compound & space group & case & method & remark & result \\
\hline
Mo3VSe7Te & P3m1 & S substituting for Se (site 4 of 7), 1 in 21 & LDA & - & density of electronic states g(E) within roughly 0.4 eV on either side of the Fermi level 0.251 states/eV per atom; spin polarisation in the vicinity of the Fermi level -12.41 %; total magnetization of the cell 2.333 μB; largest atomic spin magnetic moment 0.946 μB \\
tetragonal Al$_4$Ru$_5$Cr(110) surface & No. 123 & 8.4 Å thick film & AM05 & doubtful: it includes the strain energy of another functional's geometry & specific surface energy 2.78 J m⁻² \\